Calculated properties

Formula & Case & Theory & Nearest-neighbour C–Y distance, charge state -1 [angstrom] & Magnitude of the C displacement from its lattice site for defect charge -1 [angstrom] & Nearest-neighbour C–Y distance, charge state -2 [angstrom] & Magnitude of the C displacement from its lattice site for defect charge -2 [angstrom] \\
\hline
bixbyite Y$_{2}$O$_{3}$ & C$_\text{O}$ center & DD-RSH-CAM & 2.31 & 0.11 & 2.23 & 0.11 \\